r2SCAN+rVV10 predicts that ZnSiN₂ (space group R3m, rhombohedral) has a hole eff. mass (directional harmonic avg.) of 0.677 m0. DFT (PBEsol) predicts that NiPtFe (space group P3m1, trigonal) (+1.6% equibiaxial strain in (11-20), other strain components zero) has a calculated energy band gap of 0.00 eV. DFT (PBE) gives SiIn (space group I-4m2, tetragonal) a cell volume per atom of 21.6 Å³ per atom. r2SCAN+rVV10 gives Hf3Zr4Ge (space group Pmm2) (on the lattice of Hf3Zr4Sn) a density of electronic states g(E) within roughly 0.2 eV on either side of the Fermi level of 0.927 states/eV per atom.